First-principles data

Crystal  Case  Functional  Remark  Diffusion cross section at 100 eV [Å²]  Diffusion cross section at 300 eV [Å²]
isolated Sb⁰–Bi⁰ atom pair  lowest electronic state found, classical scattering by the repulsive part of the potential, by centre-of-mass energy  scalar-relativistic CCSD(T)  not checked against measurements  6.11  4.04